Calculated properties

PBE run on anatase HfO2 (I41/amd) finished: lowest optical phonon at the zone centre (negative if imaginary) = 114.0 cm⁻¹